formula	system	method	remark	result
reaction Pt(MeCp)(CH3)3* → Pt(MeCp)(CH2)(CH3)2* + H* on Si-terminated PtSi(011) (axes b < a < c)	-	RPBE//rev-vdW-DF2	-	activation energy from the adsorbed reactant 1.64 eV; apparent activation barrier, referenced to the gas-phase reactant 1.71 eV
AlN (wurtzite), Ca content 8.33% and V content 4.17% of cation sites	stress-free, one quasi-random Al42Ca4V2N48 cell	HSE06	the same calculation in r2SCAN+rVV10 missed its lab check	squared thickness-mode coupling factor k_t² 8.0 %